A Ge-on-P substitution (Ge_P) (site 1 of 3) in rhombohedral AlB4P3As2 (R3m) (1 out of 12) was studied in PBEsol, where its substitutional energy equals 1.25 eV.
Zn substituting for Mg in MgTiFe4 (F-43m) (1 in 4) was studied in r2SCAN+rVV10 (remark: doubtful: it includes the strain energy of another functional's geometry), where its substitutional energy equals -0.14 eV.
Within r2SCAN+rVV10, a Hf-on-Bi substitution (Hf_Bi) in monoclinic SrAgBiSe3 (P2_1/m) (1 out of 4) is found to have a substitutional energy of -2.03 eV.
Au substituting for Si in Cu2CdSiS4 (Pmn21) (1 in 4) was studied in r²SCAN, where its substitutional energy equals 3.58 eV.